Calculations on gaseous MnS⁺ (quintet, cation of: manganese monosulfide) with ωB97X-D3(BJ) yield a Mn-S internuclear distance of 2.137 Å.
Calculations on gaseous MnS⁻ (septet, anion of: manganese monosulfide) with ωB97X-D3(BJ) (remark: a ground state's spin is unsure) yield a Mn-S internuclear distance of 2.160 Å.